Calculated properties

Q: What does transition-state theory on rev-vdW-DF2//r²SCAN+rVV10 give for the reaction Ru(EtCp)2 → C14H17Ru* + H* (by C-H scission; Ru(EtCp)2 = bis(ethylcyclopentadienyl)ruthenium) at a full inhibitor layer of butanethiol (bound by BuSH → C4H9S* + ½ H2; 6.1 per nm²), less one molecule per cell, on bare W(110) slab (1.48 nm² slab cell, gas phase at 10 Pa) (remark: not checked against measurements; an unconfirmed saddle; the reference layer relaxed to a lower form; with estimated vibrations)?
A: The activation energy of the reaction from the adsorbed state, from the local Arrhenius slope at 250 °C is 1.35 eV, the log10 k$_{fwd}$ (k$_{fwd}$ in s⁻¹, adsorbed reactant) at 250 °C is -0.4, the log10(k$_{rev}$/s⁻¹) at 250 °C is 9.0 and the log10 of the reaction probability at 250 °C is -14.6.

Q: What does transition-state theory on rev-vdW-DF2//r²SCAN+rVV10 give for the reaction RuCpEt(CO)2 → Ru(C5H5)(CO)2* + Et* (RuCpEt(CO)2 = dicarbonyl(cyclopentadienyl)(ethyl)ruthenium) at a full inhibitor layer of acetic acid (bound by AcOH → C2H3O2* + ½ H2; 5.6 per nm²) on TiN (100), bare (1.78 nm² slab cell, gas phase at 10 Pa) (remark: not checked against measurements; an unconfirmed saddle; with estimated vibrations)?
A: The activation energy of the reaction from the adsorbed state, from the local Arrhenius slope at 250 °C is 2.42 eV, the log10 k$_{fwd}$ (k$_{fwd}$ in s⁻¹, adsorbed reactant) at 250 °C is -9.6 and the log10 of the gross forward rate per site in s⁻¹ at 250 °C, not corrected for the reverse reaction is -21.0.